DFT results

Task: estimate the TASK result for C_O point defect close to the interface of amorphous HfO₂ on amorphous InGa₃Zn₂O₈ (at a depth of 1.9 Å in amorphous InGa₃Zn₂O₈ from interface 1) (remark: one site in one model; one charge is only metastable; the glass itself may hold the carrier; includes a wider rearrangement of the stack; the same calculation in HSE06 missed its lab check).
Answer: E(+4/+3) − E_V, with E_V of amorphous InGa₃Zn₂O₈ 3.27 eV, E(+2/+1) − E_V, with E_V of amorphous InGa₃Zn₂O₈ 3.21 eV and E(0/-1) − E_V, with E_V of amorphous InGa₃Zn₂O₈ 3.33 eV

Task: estimate the TASK result for O interstitial near the amorphous Al₂O₃/amorphous InGa₃Zn₂O₈ interface (0.8 Å past interface 1 into the amorphous InGa₃Zn₂O₈, for q = +1 bound to 1 O + 1 Zn, for q = -2 bound to 1 Al + 1 Ga + 1 Zn) (remark: one site in one model; a metastable level in HSE06; the glass itself may hold the carrier; includes a wider rearrangement of the stack; the defect moves or rebonds away from this site; not converged with the cell's size; its depth differs with its charge; the same calculation in HSE06 missed its lab check).
Answer: E(-1/-2) − E_V, with E_V of amorphous InGa₃Zn₂O₈ 0.42 eV